Simulation summary

According to HSE06 ΔSCF on r²SCAN geometries, an O atom (neighbours Ga at 1.88 Å (which has 4 O), Zn at 1.96 Å (4 O), In at 2.40 Å (6 O), In at 2.41 Å (6 O)) in underdense amorphous InGaZnO₄ of density 5.53 g/cm³ (pristine, quenched model 3) (remark: not checked against measurements; a learned potential made the glass) has an oxygen 1s core-level binding energy minus its mean value in the film without defects of -0.25 eV.